Relaxed structures from a DFT study of an O vacancy near the interface of HfO2/SiO2 on Si(001) (model 2)

They can include metastable forms and reference structures, such as a clean host or a free molecule. Learned potentials proposed many of the starting structures, and made any amorphous part.

A reaction's end (H6Hf33O130Si122), relaxed in HSE06:
291
Lattice="10.8885 0 0 0 10.8885 0 -0.2638 -0.329 39.0348" pbc="T T T"
O 7.957 7.931 0.219
O 2.737 8.025 0.293
O 2.676 2.534 0.375
Si 1.644 6.856 0.621
Si 9.019 9.127 0.572
Si 1.583 1.382 0.739
Si 7.356 1.578 0.67
Si 6.839 6.833 0.695
Si 8.971 3.383 0.756
Si 3.757 3.67 0.809
Si 3.848 9.139 0.763
Si 10.771 7.976 1.757
Si 5.465 2.474 1.873
Si 8.024 5.186 1.927
Si 10.776 2.473 1.975
Si 2.669 10.679 2.048
Si 2.619 5.263 2.078
Si 5.369 7.979 2.102
Si 8.092 10.703 2.061
Si 9.464 6.579 3.212
Si 4.095 1.149 3.321
Si 6.698 3.86 3.34
Si 1.221 9.286 3.276
Si 9.525 1.086 3.405
Si 1.213 3.884 3.351
Si 4.025 6.571 3.419
Si 6.703 9.375 3.418
Si 2.666 2.514 4.641
Si 8.116 7.936 4.639
Si 8.1 2.49 4.672
Si 5.364 5.188 4.743
Si 10.763 5.25 4.686
Si 2.604 7.951 4.673
Si 10.843 10.612 4.744
Si 5.347 10.695 4.773
Si 1.334 1.128 6.026
Si 9.434 3.861 6.048
Si 1.266 6.582 6.041
Si 6.755 6.575 6.028
Si 6.744 1.158 6.074
Si 3.989 3.843 6.078
Si 3.965 9.299 6.063
Si 9.45 9.264 6.068
Si 5.378 2.501 7.433
Si 10.833 2.484 7.365
Si 2.625 5.223 7.404
Si 8.081 5.213 7.413
Si 5.364 7.923 7.376
Si 10.81 7.913 7.427
Si 8.083 10.646 7.405
Si 2.639 10.666 7.433
Si 9.467 1.123 8.731
Si 4.022 1.124 8.773
Si 1.281 3.843 8.753
Si 6.736 3.864 8.798
Si 4.005 6.575 8.759
Si 9.444 6.553 8.778
Si 1.273 9.288 8.778
Si 6.718 9.271 8.755
Si 2.664 2.502 10.105
Si 8.138 2.485 10.115
Si 5.357 5.225 10.137
Si 10.787 5.17 10.117
Si 2.659 7.944 10.13
Si 8.083 7.919 10.127
Si 5.364 10.626 10.112
Si 10.762 10.622 10.112
Si 1.268 1.109 11.38
Si 6.777 1.079 11.415
Si 1.26 6.553 11.422
Si 4.029 3.842 11.499
Si 9.474 3.822 11.544
Si 6.725 6.577 11.502
Si 4.017 9.301 11.521
Si 9.408 9.274 11.525
Si -0.003 2.402 12.834
Si 5.46 2.426 12.765
Si 2.614 5.231 12.788
Si 10.798 7.877 12.819
Si 2.587 10.7 12.782
Si 8.045 5.178 12.866
Si 5.421 7.974 12.892
Si 8.028 10.639 12.895
Si 3.992 1.176 14.089
Si 4 6.586 14.125
Si 1.261 9.293 14.129
Si 9.476 1.069 14.194
Si 6.739 3.745 14.242
Si 1.372 3.777 14.179
Si 9.404 6.55 14.211
Si 6.67 9.362 14.4
Si 4.95 4.818 15.297
Si 10.572 4.858 15.341
Si 3.347 3.06 15.358
Si 2.843 8.163 15.42
Si 10.567 10.346 15.504
Si 8.386 2.614 15.576
Si 8.303 8.126 15.61
Si 4.913 10.54 15.614
O 9.453 3.807 15.885
O 9.472 9.214 16.012
O 3.883 9.308 15.991
H 0.29 0.041 16.727
H 5.231 5.134 16.725
O 0.472 5.325 16.663
O 2.097 7.444 16.673
O 5.12 0.527 16.999
O 8.062 1.921 17.02
O 3.595 2.685 16.958
O 7.717 7.515 17.046
Si 1.181 6.443 17.523
H 7.225 9.804 17.671
Si 4.641 1.841 17.857
O 0.004 7.297 18.212
Si 7.467 8.53 18.313
O 6.004 2.587 18.384
Si 7.53 1.956 18.554
O 2.095 5.6 18.573
O 3.619 7.591 19.104
O 7.317 0.476 19.163
O 3.7 1.55 19.168
O 6.211 8.181 19.326
O 8.774 8.461 19.308
O 8.653 2.638 19.523
O 4.325 10.023 19.455
Si 10.279 7.874 19.571
Si 2.989 6.241 19.733
Si 4.716 8.517 19.852
H 7.41 0.339 20.112
Si 3.68 0.372 20.232
O 4.2 5.339 20.252
O 0.479 8.794 20.275
O 10.652 3.946 20.623
O 9.935 6.622 20.6
Si 9.714 2.624 20.782
O 6.814 5.777 20.835
O 2.209 -0.065 20.856
O 10.709 1.277 20.88
O 1.954 6.599 20.956
Si 5.402 5.174 21.313
O 4.282 8.362 21.424
O 4.515 0.728 21.557
O 5.47 3.615 21.686
Hf 8.253 6.751 21.739
Hf 1.894 8.588 21.695
O 6.943 10.527 21.722
Si 0.987 0.643 21.813
Hf 0.284 5.378 21.896
O 8.844 2.583 22.16
O 9.09 8.719 22.215
Si 5.658 0.278 22.551
O 0.642 10.126 22.616
O 6.82 8.028 22.653
Si 7.696 9.423 22.669
O 1.627 1.687 22.824
O 5.083 5.81 22.829
O 9.197 5.532 22.882
O 0.554 7.47 23
O 0.015 3.85 23.135
O 2.068 5.115 23.2
O 6.09 1.549 23.462
O 2.907 8.27 23.491
Hf 5.385 3.59 23.633
Hf 4.911 7.785 23.619
O 5.401 10.036 23.704
Hf 9.126 3.434 23.93
Hf 10.351 8.986 24.037
O 8.155 10.162 24.029
Hf 1.636 3.239 24.113
O 3.686 2.806 24.32
O 7.188 4.042 24.271
Hf 1.959 6.674 24.506
O 8.957 7.843 24.996
Hf 6.711 0.456 25.232
O -0.108 2.495 25.218
O 3.822 6.66 25.184
O 8.277 1.942 25.271
O 6.157 7.568 25.293
O 0.656 5.355 25.41
O 0.092 10.369 25.404
O 0.649 7.951 25.633
O 5.201 4.415 25.853
O 9.096 4.567 25.912
O 5.836 2.008 26.139
O 2.062 3.43 26.13
Hf 9.96 6.431 26.133
Hf 9.817 0.921 26.286
Hf 3.913 2.756 26.434
Hf 7.171 3.657 26.39
Hf 7.475 8.619 26.476
O 5.738 10.089 26.452
O 8.232 10.542 26.513
Hf 5.168 6.332 26.757
Hf 0.242 3.793 27.026
O 3.316 0.967 27.202
Hf 1.207 9.517 27.159
O 3.083 8.812 27.281
O 6.839 5.282 27.525
O 8.948 7.619 27.5
O 9.74 2.409 27.681
O 0.044 0.12 27.883
O 10.695 5.628 27.882
O 6.235 7.814 27.858
Hf 4.508 10.144 28.14
O 3.809 6.188 28.229
O 7.244 2.852 28.298
O 3.85 3.457 28.341
O 1.123 2.752 28.512
O 0.751 8.119 28.5
O 6.456 10.131 29.098
Hf 2.837 1.797 29.159
Hf 2.724 7.688 29.241
O 2.362 10.29 29.191
Hf 9.917 7.184 29.306
O 4.646 0.899 29.36
Hf 10.482 1.44 29.446
Hf 7.161 4.542 29.524
O 8.609 0.777 29.618
Hf 6.619 1.318 29.558
O 4.42 8.635 29.65
O 8.853 5.514 29.768
Hf 6.374 8.149 29.908
Hf 4.102 4.732 30.008
O 5.894 6.045 29.985
O 8.511 8.449 30.1
O 5.668 3.22 30.262
O 1.424 1.305 30.517
O 2.689 6.029 30.494
O 2.897 3.235 30.821
O 10.485 10.493 30.799
O 10.463 2.905 31.034
O -0.172 6.498 31.012
O 1.848 8.271 31.053
Hf 1.622 10.243 31.179
Hf 8.508 10.34 31.25
O 7.845 3.851 31.364
O 7.032 1.144 31.495
Hf 9.688 4.772 31.577
O 6.749 9.236 31.685
Hf 1.353 2.761 32.027
O 4.939 4.747 32.139
O 3.366 10.467 32.052
Hf 1.554 6.575 32.237
Hf 6.157 2.899 32.32
O 0.796 4.631 32.47
O 5.402 7.427 32.582
O 1.116 0.77 32.914
O 4.739 1.627 32.916
Si 4.747 6.024 33.15
Si 6.172 8.754 33.133
O 8.845 10.354 33.227
Si 4.189 0.172 33.294
O 9.006 5.404 33.298
O 3.187 6.279 33.336
O 0.604 7.624 33.611
O 5.264 9.929 33.761
O 6.594 3.367 34.175
O 7.393 8.448 34.157
Si 1.657 0.949 34.429
O 1.562 2.642 34.391
O 5.599 5.786 34.489
O 3.147 0.388 34.558
Si 8.548 9.541 34.595
Si 9.237 5.172 34.866
O 10.173 3.835 35.026
Si 0.048 7.658 35.108
Si 6.398 4.574 35.203
O 9.915 8.914 35.216
O 10.042 6.382 35.532
O 0.751 0.41 35.637
Si 0.78 3.576 35.55
O 7.869 5.026 35.699
O 1.62 4.905 35.784
O 7.904 10.382 35.839
O 1.333 7.544 36.131
O 5.483 4.263 36.494
Si 1.921 6.166 36.773
O 0.711 2.66 36.877
Si 0.233 1.114 37.012
O 3.537 6.157 36.97
O 9.526 1.041 37.13
Si 8.35 -0.06 37.322
Si 4.681 5.159 37.565
O 7.125 0.634 38.149
O 1.134 5.872 38.174
O 8.981 9.598 38.193
O 0.877 0.436 38.32
H 9.078 3.438 38.404
O 5.753 6.022 38.411
O 3.954 4.066 38.482
H 4.215 9.396 38.588

A reaction's end (H4Hf33O129Si122), relaxed in HSE06:
288
Lattice="10.8885 0 0 0 10.8885 0 -0.2638 -0.329 39.0348" pbc="T T T"
O 7.957 7.955 0.222
O 2.734 8.048 0.298
O 2.676 2.556 0.379
Si 1.645 6.875 0.626
Si 9.021 9.149 0.577
Si 1.584 1.404 0.743
Si 7.36 1.604 0.669
Si 6.839 6.856 0.693
Si 8.973 3.411 0.757
Si 3.755 3.692 0.819
Si 3.845 9.164 0.764
Si 10.772 7.999 1.762
Si 5.467 2.497 1.877
Si 8.024 5.214 1.93
Si 10.777 2.501 1.976
Si 2.619 5.286 2.087
Si 5.37 8.005 2.099
Si 2.671 10.705 2.054
Si 8.094 10.729 2.062
Si 9.461 6.609 3.221
Si 4.095 1.176 3.328
Si 6.697 3.888 3.342
Si 1.22 9.313 3.278
Si 9.525 1.116 3.404
Si 1.21 3.911 3.359
Si 4.025 6.6 3.42
Si 6.7 9.404 3.417
Si 2.666 2.544 4.648
Si 8.113 7.972 4.645
Si 8.102 2.521 4.672
Si 5.365 5.22 4.744
Si 10.762 5.28 4.694
Si 2.605 7.98 4.673
Si 10.844 10.646 4.743
Si 5.348 10.723 4.777
Si 1.33 1.159 6.032
Si 1.268 6.617 6.045
Si 6.748 6.611 6.032
Si 6.747 1.189 6.074
Si 3.99 3.879 6.082
Si 9.43 3.891 6.053
Si 3.962 9.327 6.064
Si 9.451 9.306 6.07
Si 5.385 2.537 7.429
Si 10.831 2.518 7.373
Si 2.626 5.26 7.411
Si 8.079 5.252 7.412
Si 5.353 7.953 7.386
Si 10.813 7.956 7.426
Si 2.637 10.692 7.432
Si 8.087 10.688 7.412
Si 6.721 9.302 8.747
Si 4.025 1.156 8.755
Si 9.462 1.171 8.751
Si 1.278 3.884 8.756
Si 6.733 3.91 8.799
Si 3.994 6.609 8.783
Si 9.447 6.594 8.769
Si 1.272 9.325 8.789
Si 2.671 2.533 10.085
Si 8.148 2.566 10.13
Si 10.787 5.225 10.118
Si 8.08 7.943 10.12
Si 5.374 10.668 10.09
Si 10.762 10.659 10.123
Si 5.351 5.252 10.153
Si 2.637 7.973 10.161
Si 6.771 1.148 11.381
Si 1.271 1.168 11.37
Si 4.014 3.859 11.504
Si 1.227 6.583 11.476
Si 6.741 6.591 11.509
Si 4.033 9.343 11.498
Si 9.402 9.293 11.517
Si 9.482 3.921 11.578
Si 2.6 10.743 12.739
Si 0.039 2.509 12.823
Si 5.457 2.457 12.771
Si 2.595 5.227 12.81
Si 8.046 10.717 12.822
Si 10.725 7.89 12.882
Si 5.431 7.997 12.856
Si 8.052 5.252 12.961
Si 3.974 1.211 14.084
Si 9.512 1.151 14.097
Si 4.021 6.581 14.079
Si 1.279 9.321 14.052
Si 6.746 3.743 14.275
Si 1.365 3.828 14.289
Si 6.673 9.455 14.285
Si 9.324 6.65 14.42
Si 4.973 4.859 15.311
Si 2.809 8.126 15.325
Si 3.42 3.074 15.423
Si 10.703 10.52 15.397
Si 10.503 4.873 15.463
Si 4.882 10.481 15.511
Si 8.391 2.549 15.588
Si 8.279 8.513 15.715
O 3.874 9.242 15.867
O 9.415 3.764 15.98
O 9.582 9.46 15.971
H 0.472 0.271 16.57
O 2.046 7.434 16.579
H 5.256 5.223 16.729
O 0.364 5.335 16.813
O 8.077 1.669 16.943
O 5.088 0.292 16.981
O 3.913 2.647 16.962
O 7.535 8.589 17.192
Si 1.156 6.507 17.532
Si 4.695 1.585 17.894
O 0.029 7.446 18.201
Si 7.647 1.188 18.455
O 2.151 5.703 18.529
O 6.135 1.848 18.631
Si 7.607 9.439 18.602
O 3.594 1.465 19.108
O 4.067 7.386 19.082
O 8.948 8.864 19.362
O 4.021 9.917 19.386
O 8.674 1.841 19.55
O 6.365 8.805 19.519
Si 10.327 8.029 19.576
Si 3.115 6.222 19.7
Si 4.796 8.591 19.873
Si 3.612 0.327 20.224
O 4.136 5.13 20.276
O 0.577 8.85 20.305
O 10.391 3.8 20.545
O 9.903 6.705 20.501
O 6.732 5.877 20.731
Si 9.627 2.362 20.8
O 2.058 6.653 20.877
O 2.229 -0.076 20.998
O -0.133 1.173 21.026
Si 5.407 5.135 21.273
O 4.616 0.677 21.422
O 4.285 8.408 21.424
O 5.622 3.598 21.673
Hf 8.23 6.762 21.658
Hf 1.964 8.552 21.709
Hf 0.189 5.256 21.785
O 7.018 10.537 21.781
Si 1.02 0.575 21.966
O 8.757 2.427 22.174
O 9.084 8.696 22.261
Si 5.679 0.253 22.52
O 6.805 7.987 22.628
O 9.177 5.481 22.732
Si 7.676 9.382 22.714
O 0.679 10.048 22.726
O 5.072 5.77 22.792
O 0.568 7.389 22.949
O 1.658 1.617 22.971
O -0.036 3.748 23.049
O 1.989 5.059 23.078
O 6.018 1.524 23.476
O 2.914 8.215 23.513
Hf 5.401 3.591 23.608
Hf 4.91 7.754 23.613
O 5.357 10.007 23.661
Hf 9.098 3.318 23.913
Hf 10.386 8.864 24.029
Hf 1.593 3.249 24.126
O 8.044 10.01 24.158
O 3.665 2.897 24.311
O 7.2 4.006 24.272
Hf 1.954 6.584 24.437
O 8.96 7.714 24.957
Hf 6.65 0.418 25.242
O -0.154 2.431 25.194
O 3.809 6.568 25.162
O 8.252 1.868 25.258
O 0.66 5.23 25.336
O 6.135 7.545 25.267
O 0.035 10.247 25.441
O 0.659 7.83 25.593
O 5.223 4.406 25.853
O 9.096 4.498 25.899
O 2.022 3.333 26.147
Hf 9.983 6.351 26.116
O 5.816 1.993 26.152
Hf 9.791 0.845 26.293
Hf 3.915 2.784 26.409
Hf 7.169 3.626 26.396
Hf 7.528 8.583 26.397
O 5.683 10.066 26.443
O 8.19 10.521 26.575
Hf 5.17 6.327 26.75
Hf 0.207 3.716 27.021
O 3.086 8.822 27.22
Hf 1.188 9.439 27.169
O 3.339 1.014 27.264
O 6.838 5.253 27.527
O 8.986 7.583 27.456
O 9.725 2.334 27.68
O 6.305 7.796 27.809
O 0.066 0.08 27.886
O 10.696 5.552 27.855
Hf 4.474 10.159 28.131
O 3.835 6.238 28.248
O 7.235 2.822 28.303
O 3.863 3.541 28.314
O 1.096 2.748 28.541
O 0.742 8.009 28.468
O 6.45 10.152 29.072
Hf 2.892 1.934 29.171
O 2.31 10.041 29.201
Hf 9.918 7.128 29.29
Hf 2.717 7.748 29.274
O 4.598 0.87 29.435
Hf 10.51 1.394 29.453
Hf 7.163 4.515 29.519
Hf 6.6 1.295 29.572
O 4.464 8.635 29.622
O 8.61 0.786 29.66
O 8.873 5.452 29.75
Hf 6.416 8.164 29.839
Hf 4.132 4.819 30.008
O 5.935 6.063 29.983
O 8.551 8.449 30.058
O 5.644 3.227 30.256
O 1.512 1.269 30.489
O 2.715 6.073 30.524
O 2.893 3.309 30.806
O 10.499 10.507 30.813
O 10.493 2.854 31.047
O -0.173 6.446 31.004
O 1.8 8.246 31.097
Hf 1.631 10.215 31.194
Hf 8.52 10.333 31.259
O 7.841 3.815 31.36
O 6.993 1.124 31.511
Hf 9.694 4.722 31.575
O 6.785 9.18 31.669
Hf 1.383 2.743 32.023
O 4.954 4.783 32.134
O 3.374 10.396 32.076
Hf 6.129 2.899 32.312
Hf 1.54 6.544 32.258
O 0.793 4.595 32.482
O 5.338 7.464 32.652
O 1.143 0.769 32.918
O 4.656 1.656 32.857
Si 6.178 8.765 33.129
Si 4.731 6.032 33.177
O 8.848 10.355 33.234
Si 4.193 0.178 33.279
O 9.008 5.366 33.293
O 3.162 6.233 33.371
O 0.576 7.595 33.618
O 5.334 10.003 33.735
O 6.546 3.336 34.179
O 7.392 8.449 34.163
Si 1.681 0.947 34.436
O 1.586 2.638 34.401
O 5.598 5.771 34.503
O 3.171 0.382 34.564
Si 8.544 9.541 34.602
Si 9.236 5.145 34.863
O 10.186 3.82 35.03
Si 0.027 7.643 35.115
Si 6.385 4.549 35.208
O 9.907 8.908 35.226
O 10.017 6.369 35.537
O 0.771 0.407 35.643
Si 0.795 3.571 35.553
O 7.866 4.976 35.691
O 1.621 4.906 35.794
O 7.903 10.389 35.844
O 1.315 7.54 36.136
O 5.479 4.259 36.511
Si 1.92 6.17 36.778
O 0.729 2.659 36.883
Si 0.245 1.115 37.013
O 3.536 6.171 36.971
O 9.537 1.05 37.122
Si 8.355 -0.043 37.322
Si 4.681 5.176 37.569
O 7.134 0.659 38.148
O 1.139 5.881 38.184
O 8.985 9.618 38.199
O 0.878 0.444 38.33
H 9.08 3.464 38.405
O 5.758 6.045 38.406
O 3.952 4.097 38.499
H 4.208 9.421 38.587
